F-decorated O vacancy near the interface of amorphous La2O3 on amorphous SiO2, z = 6.1 Å into amorphous La2O3, with z = 0 at interface 1 by DFT-r2SCAN (remark: one site in one model; includes a wider rearrangement of the stack; not checked against measurements) => energy to release F to an interstitial site 5.2 Å into amorphous La2O3, Fermi level at the CBM of amorphous La2O3 -1.26 eV